Task: estimate the r2SCAN meta-GGA result for LiCaN [P42/mmc].
Answer: bulk modulus 70 GPa